Simulation summary

When the reaction Al-O + HCl → Al-Cl + H-O of one molecule with one Al-O bond in amorphous Al2O3 (at one 1.79 Å bond picked as typical, with the attacked Al bonded to 4 O, and the leaving O to 3 Al at angles of 125° and 134° to the bond) is calculated with rev-vdW-DF2 on r²SCAN+rVV10 geometries (remark: the same calculation in r2SCAN+rVV10 missed its lab check on reaction energies; a learned potential made the glass; other bonds change too; the search is unsure in glasses with a metal; the molecule falls apart with no barrier), the reaction energy (from the free gas and the empty glass, negative if favourable) is 2.37 eV.
When the reaction Mo((CH3)3CN)(N(CH3)2)2* → Mo(N(CH3)2)2* + (CH3)3CN* on Mo(321) is calculated with harmonic transition-state theory on RPBE//rev-vdW-DF2, the log10 of the forward rate constant in s⁻¹ (200 °C) is 9.9, the log10 of the forward rate constant in s⁻¹ (300 °C) is 10.4, the log10 of the forward rate constant in s⁻¹ (400 °C) is 10.7 and the log10 of the backward rate constant in s⁻¹ (300 °C, per site at unit coverages) is -0.6.
We ran scalar-relativistic CCSD(T) on an isolated neutral Kr–Sn atom pair (lowest electronic state found, unrestricted calculation) (remark: unlike r2SCAN's) and found that its net number of unpaired spins (0.5 Å apart) is 2.
When an O atom (bonded to 1 In, 1 Ga and 2 Zn; 2.98 Å from the defect) at interstitial H (charge +1; as a hydroxyl; nearest metals Zn at 2.4 Å, Zn at 2.4 Å, In at 2.7 Å, In at 2.8 Å and In at 2.8 Å) in non-crystalline In–Ga–Zn oxide with [In]:[Ga]:[Zn] = 2:1:3 is calculated with r2SCAN meta-GGA (remark: such values missed their lab check; a learned potential made the glass; the sign means little, as η is near 1), the quadrupole coupling C_Q of ¹⁷O is 2.13 MHz and the field-gradient asymmetry η is 0.99.